r2SCAN gives tetragonal Ag2ZnI4 (P-42m, #111) an ε(0) of 6.5. PBEsol gives tetragonal CsMg4PAs2 (P4/mmm, #123) (+1% biaxial strain in the (100) plane) (remark: doubtful) an ε(0) of 14.5. PBEsol predicts that cubic LiHfIrSn (F-43m, #216) has an ε(0) of 26.0. PBEsol predicts that shcherbinaite (V2O5) has an ε(0) of 17.3. Measurements on V2O5 (Pmmn) find a static permittivity of 13.8. r2SCAN predicts that tetragonal CsRbCdZrO4 (I-4, #82) has an ε(0) of 11.5. r2SCAN predicts that triclinic Sr2TlInBr2Cl4 (P1, #1) has an ε(0) of 13.3. PBEsol predicts that cubic Ba2AlTaO6 (Fm-3m, #225) (on the lattice of Sr2AlTaO6) has an ε(0) of 18.3. r2SCAN predicts that Ba2LaAsO6 (C2/m) has an ε(0) of 23.3. PBEsol predicts that wurtzite-derived Mg2PN3 (-0.5% uniaxial strain along [001]) has an ε(0) of 9.8. r2SCAN gives tetragonal RbMgSb (P4/nmm, #129) (at 0.5 GPa) an ε(0) of 10.6. r²SCAN+D3(BJ)-ATM gives hexagonal KICl2 (P6_3/mmc, #194) an ε(0) of 5.2. r²SCAN+D3(BJ) gives rhombohedral CsNbO3 (R3m, #160) an ε(0) of 11.5. r2SCAN gives orthorhombic Ga3BP3Sb (Amm2, #38) (on the lattice of Al3BP3Sb) (remark: doubtful) an ε(0) of 12.2. r²SCAN+D3(BJ) gives tetragonal SrHN (I4mm, #107) an ε(0) of 12.5. PBEsol gives hexagonal NaYO2 (P6_3/mmc, #194) an ε(0) of 14.9. r2SCAN predicts that orthorhombic MgAl2O4 (Cmcm, #63) has an ε(0) of 14.1. As measured, MgAl2O4 (spinel, Fd-3m) has a static permittivity of 8.4. r2SCAN gives triclinic BaPtSe6 (P-1, #2) (remark: doubtful) an ε(0) of 9.7. r2SCAN gives orthorhombic ordered In0.5Ga0.5P (Cmmm, #65) an ε(0) of 11.3. r2SCAN gives orthorhombic ordered Mg0.4Cd0.6S (Imm2, #44) (+1% biaxial strain in the (100) plane) an ε(0) of 7.9. PBEsol gives rhombohedral CsLuSTe (R3m, #160) (on the lattice of CsLaSTe) an ε(0) of 19.9. PBEsol gives tetragonal LuSi2NbO8 (I-4, #82) an ε(0) of 17.5. r2SCAN predicts that trigonal Zn5CdTe6 (P31m, #157) has an ε(0) of 10.3. r2SCAN predicts that CsCl-type KH (Pm-3m, #221) has an ε(0) of 10.0. r²SCAN+D3(BJ) predicts that trigonal RaMgPH (P3m1, #156) (+0.5% biaxial strain in the (0001) plane) has an ε(0) of 13.8. PBEsol gives SrCF (C2/m) an ε(0) of 7.9. PBEsol predicts that Ga5Sc3N8 (P3m1) has an ε(0) of 12.0. r2SCAN predicts that orthorhombic SrZn2O3 (Immm, #71) has an ε(0) of 21.4. PBEsol gives monoclinic ScInNb2O8 (P2, #3) an ε(0) of 23.4. PBEsol predicts that Mg4Te3S (Cm) has an ε(0) of 8.1. PBEsol gives tetragonal ordered Ge0.125Si0.875C (P-4m2, #115) (remark: doubtful) an ε(0) of 10.5. PBEsol predicts that trigonal CaBiPO6 (P312, #149) has an ε(0) of 12.9. PBEsol gives monoclinic Mg4TaPN6 (Cm, #8) an ε(0) of 9.6.